First-principles data

ωB97M-V//r2SCAN+rVV10 predicts that the reaction Al* + 3 F* + iPrOH(g) → Al vacancy + AlF2(OiPr)(g) + HF(g) at a top Al atom (originally bonded to 6 F) on (01-12) surface of α-AlF3 at its hexacoordinate site (cell area 1.92 nm²) (remark: r2SCAN+rVV10 missed its lab check on which materials etch) has an overall ΔE per removed atom of 5.97 eV.